First-principles data

## rutile iridium oxide
the bands' velocities (r2SCAN, with PBEsol's spin-orbit correction) results
plasma energy ħω_p (r2SCAN): 3.32 eV

## Na-Ag-Au compound Na₄AgAu (I422), spin-orbit: if heavy
the bands' velocities (r2SCAN, with PBEsol's spin-orbit correction) results
plasma energy ħω_p (r2SCAN): 5.41 eV